[PBE0-D3(BJ)] gaseous SbEt3: Sb-C bond length (central atom to ligand) = 2.174 angstrom, IAO net atomic charge on the central antimony atom = 0.68 e, central-atom Sb charge from Bader charge analysis = 1.02 e